{"formula": "BaNaN", "sg": "I4mm", "xc": "AM05", "calculated smallest direct gap [eV]": 0.459}
{"formula": "anatase (TiO2)", "xc": "HSE06", "calculated smallest direct gap [eV]": 3.911, "experiment": "smallest direct gap 3.5 eV (anatase)"}
{"formula": "SnHf4O9", "sg": "C2", "xc": "DD-RSH-CAM", "calculated smallest direct gap [eV]": 5.747}
{"formula": "ordered Cd0.5Hg0.25Mg0.25Te", "sg": "Pmm2", "xc": "GW (G₀W₀@PBEsol)", "calculated smallest direct gap [eV]": 1.255}